At the MACE-MPA-0 (machine-learned potential) level, trigonal SnSb2O6 in No. 162 (remark: without LO-TO splitting) shows a highest Γ-point phonon frequency of 605 cm⁻¹.
At the HSE06 level, tetragonal Ba2Sc2O5 in No. 123 shows a calculated bandgap energy of 2.99 eV.
According to rev-vdW-DF2, monoclinic NbSBr2 in No. 5 has an E_f of -1.07 eV/atom.
According to HSEsol, Ruddlesden-Popper Ba2ZrO4 in No. 139 (+3% uniaxial strain along [001]) has an optical absorption threshold at 10 per micron of 5.523 eV, a reflectance (589 nm) of 11.22 %, an optical constant n at 589 nm of 2.007, an absorption index k at 589 nm of 0.000, an optical constant n at 193 nm of 2.690 and an absorption index k at 193 nm of 0.794.
According to r2SCAN, Cr2TaWN4 in P3 has a calculated bandgap energy of 0.00 eV.
At the PET-OMat-S (machine-learned potential) level, tetragonal HfW3N2 in No. 99 shows a lowest zone-center optical phonon frequency (negative if imaginary) of 99.86 cm⁻¹.
At the rev-vdW-DF2 level, orthorhombic BrF5 in No. 36 (remark: doubtful: two programs disagree under rev-vdW-DF2) shows a hole effective mass m_h* harmonically averaged over directions of 1.987 m_0.
According to PET-OMat-S (machine-learned potential), trigonal Co7Al2 in No. 164 has an elastic constant C44 of 59.10 GPa, a Poisson's ratio from the Hill-averaged bulk and shear moduli of 0.345, a polycrystalline longitudinal sound velocity of 5.858 km/s, a shear sound speed (polycrystalline) of 2.849 km/s and a θ_D^el of 424.1 K.
According to r2SCAN+rVV10, C5H8Se3 in C2/c has a calculated lowest direct bandgap of 1.961 eV.
According to HSE06, cubic Mg6SnO8 in No. 225 (+1.5% biaxial strain in the (001) plane, other dimensions held) has a nearest-neighbor distance averaged over all atoms of 2.091 Å, a distance from magnesium to the closest atom in its first coordination shell of 2.132 Å and a longest Mg bond length in the first coordination shell of 2.167 Å.
At the r2SCAN+D3(BJ) level, C18H10Cl2Sb2 in P21/c shows a hole effective mass m_h* harmonically averaged over directions of 2.499 m_0.
At the PET-OMat-S (machine-learned potential) level, Cs2AuSb in Cmcm shows an E_f of -0.53 eV/atom.